First-principles data

With LDA, we obtain for tetragonal (P42/nmc) ZrO2 with La on 3.12% of the cation sites, Sc on 3.12% of the cation sites and compensating vacancies on 1.56% of the O sites (stress-free, one quasi-random Zr30LaScO63 cell) (remark: not checked against measurements) a mean optical dielectric constant of 5.54.
With HSE06 on r2SCAN geometries, we obtain for a Zn atom (bonded to 4 O at 1.95 to 2.07 Å) in amorphous 4:1:1 indium-gallium-zinc oxide (quenched sample no. 5, free of defects) (remark: such values missed their lab check; a learned potential made the glass) a C_Q (e²qQ/h) of ⁶⁷Zn of 27.2 MHz.
Calculations on a C atom (in C10H16, which has no bond to the surface; bonded to H and 3 C) of reacted Sr(C5Me5)2 (split into C10H15Sr (on O) and C10H16 (with H from the slab, with no bond to the surface)) on low-cristobalite SiO2 (101) facet terminated by single silanols at 4.9/nm² (at a coverage of 0.61/nm²) with HSE06 ΔSCF on r2SCAN+rVV10 geometries (remark: not checked against measurements; other products may be lower) yield a core-level C 1s binding-energy shift (relative to C bonded to 3 C and Sr in gaseous Sr(C5Me5)2) of 1.24 eV.
Calculations on the pre-reaction complex of the gas-phase ligand exchange TaH(CH3)2Cl2 + BH3 → TaH2(CH3)Cl2 + BH2CH3 (singlet state) with PBE0-D3(BJ)//ωB97X-D3(BJ) (remark: not checked against measurements) yield a H(298 K) − ΣH(free reactants, 298 K) of -158.9 kJ/mol.